At the DFT (r2SCAN) level, CsCl-type SmZn shows an interband part of Im ε(ω) at a photon energy of 0.5 eV of 25, an interband part of Im ε(ω) at a photon energy of 0.75 eV of 20, an interband part of Im ε(ω) at a photon energy of 1 eV of 20, an interband part of Im ε(ω) at a photon energy of 1.25 eV of 28, an interband part of Im ε(ω) at a photon energy of 1.5 eV of 29 and an interband part of Im ε(ω) at a photon energy of 2 eV of 20.
At the DFT (r2SCAN) level, rhombohedral Zn₆Ga intermetallic in R-3 shows a perceptual lightness L* of 92, a redness (a*) of -1, a colour coordinate b* of -2 and a chroma C* of 3.